{"compound": "zinc-blende GaAs", "space_group": "F-43m", "system": "interstitial Mo, net spin 2 μB at charge +2 and 1 μB at charge +1", "method": "r²SCAN", "remark": "this method missed its lab check", "(2+/+) defect level above the top of the valence band [eV]": 0.19, "(2+/+) defect level below the bottom of the conduction band [eV]": 0.77}
{"compound": "alpha-aluminum oxide", "system": "C incorporated on the O sublattice, total magnetic moment 1 μB for q = +1 and 2 μB for q = 0", "method": "HSE06", "remark": "one charge is never the lowest (negative U)", "(+/0) defect level above the top of the valence band [eV]": 2.81, "(+/0) defect level below the bottom of the conduction band [eV]": 5.30}
{"compound": "cubic C (carbon)", "space_group": "No. 227", "system": "Mg-vacancy complex (Vac_C–Mg_C), total magnetic moment 3 μB for q = -1 and 2 μB for q = -2", "method": "r²SCAN", "remark": "the spin is unsure; this method missed its lab check", "(-/2-) defect level above the top of the valence band [eV]": 2.51, "(-/2-) defect level below the bottom of the conduction band [eV]": 1.84}
{"compound": "cubic indium aluminum arsenide (In3AlAs4)", "space_group": "No. 215", "system": "Rh incorporated on the In sublattice, chemically ordered alloy", "method": "DD-RSH-CAM", "remark": "spin-orbit coupling matters here, and is left out; less sure for a partly filled d or f shell; a charge may not be stable", "(2+/+) defect level above the top of the valence band [eV]": 0.02, "(2+/+) defect level below the bottom of the conduction band [eV]": 1.14, "(+/0) defect level above the top of the valence band [eV]": 0.25, "(+/0) defect level below the bottom of the conduction band [eV]": 0.91}
{"compound": "hexagonal lanthana", "space_group": "No. 164", "system": "Ni incorporated on the La sublattice, total magnetic moment 5 μB for q = +2 and 4 μB for q = +1", "method": "HISS", "remark": "the same atoms are lower as another defect; the spin is unsure; the host itself traps this carrier about as well; this method missed its lab check", "(2+/+) defect level above the top of the valence band [eV]": 1.14, "(2+/+) defect level below the bottom of the conduction band [eV]": 4.75}
{"compound": "monoclinic ZrO2", "space_group": "P21/c", "system": "Mg on Zr's site, net spin 0 μB at charge 0 and 1 μB at charge -1", "method": "HISS", "remark": "one charge is never the lowest (negative U); this method missed its lab check", "(0/-) defect level above the top of the valence band [eV]": 2.20, "(0/-) defect level below the bottom of the conduction band [eV]": 3.94}
{"compound": "Ga substituting for Mo in free-standing monolayer 2H-MoSe2", "method": "r2SCAN+rVV10", "remark": "such values missed their lab check", "(-/2-) defect level above the top of the valence band [eV]": 1.72, "(-/2-) defect level below the bottom of the conduction band [eV]": -0.15, "vacuum-aligned ε(-1/-2) [eV]": -3.86}
{"compound": "c-silicon", "system": "Cr–In defect pair (Cr_i–In_Si), total magnetic moment 4 μB for q = +1 and 5 μB for q = 0", "method": "HSE06", "(+/0) defect level above the top of the valence band [eV]": 0.34, "(+/0) defect level below the bottom of the conduction band [eV]": 0.80}
{"compound": "HfO2", "space_group": "Pca21", "system": "Ta on Hf's site next to interstitial H, in its lowest form at each charge", "method": "r²SCAN", "remark": "not checked against measurements", "(0/-) defect level above the top of the valence band [eV]": 4.07, "dε(0/-1)/dP, referenced to the VBM [meV/GPa]": 22, "pressure coefficient of EC − ε(0/-1) [meV/GPa]": -10}
{"compound": "luzonite Ga3AlAs4", "space_group": "P-43m", "system": "Sn on As's site, an ordered alloy", "method": "HSE06", "remark": "not checked against measurements", "(0/-) defect level above the top of the valence band [eV]": 0.40, "(0/-) defect level below the bottom of the conduction band [eV]": 1.27}
{"compound": "HfZrO4 (HZO)", "space_group": "No. 7", "system": "Ta–Ga defect pair (Ta_Hf–Ga_Hf), alloy with ordered site occupancies, energetically preferred defect structure taken separately for each charge", "method": "DD-r2SCAN", "remark": "its two charges lie on unlike sites or axes; not checked against measurements", "(-/2-) defect level above the top of the valence band [eV]": 5.80, "dε(-1/-2)/dP, referenced to the VBM [meV/GPa]": 35, "pressure coefficient of EC − ε(-1/-2) [meV/GPa]": -22}
{"compound": "added W atom in a-Si:H (H content 10 at.%)", "system": "averaged over the lowest-energy site in each cell", "method": "HSE06 on r2SCAN geometries", "remark": "not checked against measurements; a learned potential made the glass; charge or spin leaves the guest in some cells", "(+/0) defect level above the top of the valence band [eV]": 0.54}
{"compound": "bixbyite indium(III) oxide", "space_group": "No. 206", "system": "Zn–F defect pair (Zn_In–F_O), global-minimum configuration found for each charge state", "method": "HSE06", "remark": "not checked against measurements", "(+/0) defect level above the top of the valence band [eV]": 0.51, "dε(+1/0)/dP, referenced to the VBM [meV/GPa]": 1, "pressure coefficient of EC − ε(+1/0) [meV/GPa]": 36}
{"compound": "wurtzite BeO", "space_group": "P63mc", "system": "vacancy of Be, net spin 1 μB at charge -1 and 0 μB at charge -2", "method": "HSE06", "(-/2-) defect level above the top of the valence band [eV]": 2.38, "(-/2-) defect level below the bottom of the conduction band [eV]": 7.18}
{"compound": "tetragonal BaTiO3", "space_group": "P4mm", "system": "K on Ti's site", "method": "DD-RSH-CAM", "remark": "the perfect host is probably unstable at 0 K", "(+/3-) defect level above the top of the valence band [eV]": 1.54, "(+/3-) defect level below the bottom of the conduction band [eV]": 2.78}
{"compound": "tetragonal PTO", "space_group": "No. 99", "system": "Ag incorporated on the Pb sublattice", "method": "r2SCAN with HSE06 band edges + a polaron self-interaction correction", "remark": "less sure for a partly filled d or f shell; a charge may not be stable; the host's gap is unsure; this method missed its lab check", "(0/-) defect level above the top of the valence band [eV]": 0.54, "(0/-) defect level below the bottom of the conduction band [eV]": 2.52}
{"compound": "cubic MgO (magnesia)", "space_group": "No. 225", "system": "H–Ga defect pair (H_i–Ga_Mg), global-minimum configuration found for each charge state", "method": "DD-r2SCAN", "remark": "not checked against measurements", "(0/2-) defect level above the top of the valence band [eV]": 7.72, "dε(0/-2)/dP, referenced to the VBM [meV/GPa]": 45, "pressure coefficient of EC − ε(0/-2) [meV/GPa]": 20}
{"compound": "rhombohedral perovskite LAO", "system": "In incorporated on the Al sublattice", "method": "HSE06", "remark": "r2SCAN misplaces the host's 4f levels; the host's gap may be too narrow", "(+/0) defect level above the top of the valence band [eV]": 0.21, "(+/0) defect level below the bottom of the conduction band [eV]": 5.27}
{"compound": "zincblende indium(III) antimonide", "system": "Se incorporated on the Sb sublattice", "method": "DD-RSH-CAM + a hydrogenic model with r2SCAN's band mass", "remark": "an unsure finite-size correction; spin-orbit coupling matters here, and is left out; this method missed its lab check", "(+/0) defect level above the top of the valence band [eV]": 0.44, "(+/0) defect level below the bottom of the conduction band [eV]": 0.00}
{"compound": "zincblende indium(III) phosphide", "space_group": "No. 216", "system": "vacancy–Se defect pair (Vac_In–Se_P), global-minimum configuration found for each charge state", "method": "HSE06", "(-/2-) defect level above the top of the valence band [eV]": 0.70, "dε(-1/-2)/dP, referenced to the VBM [meV/GPa]": -32, "pressure coefficient of EC − ε(-1/-2) [meV/GPa]": 121}
{"compound": "4H-silicon carbide", "space_group": "No. 186", "system": "Cl–Be defect pair (Cl_C–Be_Si), on the hexagonal site of C and the quasi-cubic site of Si, magnetic moment 0 μB at charge +1 and 1 μB at charge 0, metastable configuration at charge +1", "method": "r²SCAN", "remark": "depends on the cell's size; this method missed its lab check", "(+/0) defect level above the top of the valence band [eV]": 2.08, "(+/0) defect level below the bottom of the conduction band [eV]": 0.53}
{"compound": "rhombohedral YOF", "space_group": "R-3m", "system": "Se on F's site", "method": "HSE06", "remark": "an unsure finite-size correction; the host's gap may be too narrow; not checked against measurements", "(5+/+) defect level above the top of the valence band [eV]": 1.92, "(5+/+) defect level below the bottom of the conduction band [eV]": 4.72}
{"compound": "hexagonal germania", "system": "Y incorporated on the Ge sublattice, total magnetic moment 1 μB for q = 0 and 0 μB for q = -1", "method": "HISS", "remark": "the same atoms are lower as another defect; this method missed its lab check", "(0/-) defect level above the top of the valence band [eV]": 2.51, "(0/-) defect level below the bottom of the conduction band [eV]": 4.40}
{"compound": "ferroelectric LiTaO3", "space_group": "R3c", "system": "interstitial Cu", "method": "G₀W₀@r2SCAN + r2SCAN relaxation energies", "remark": "a lower state may be missing; less sure for a partly filled d or f shell; the host's gap is unsure; the guest may have taken a host atom's site; not converged with the cell's size; not checked against measurements", "(2+/+) defect level above the top of the valence band [eV]": 3.73}